First-principles data

Formula	Space group	Case	Functional	Result
AlGaIn2O6	P-6m2	biaxially strained by +2.4% in the (0001) plane, cell otherwise fixed	PBE0	theoretical smallest direct gap 4.120 eV
Sc2OS	R-3m	-	PBEsol	energy of formation -2.4 eV per atom